clean TiN (100) facet, inhibitor layer of benzaldehyde (bound by benzaldehyde → benzaldehyde*), 1.78 nm² supercell by RPBE//r²SCAN+rVV10 (remark: r2SCAN+rVV10 missed its lab check on layers' densities and losses; some of the full layer's molecules are radicals) → full-layer coverage, until sites run out or further molecules gain over 0.5 eV less than the first 2.8 molecules per nm²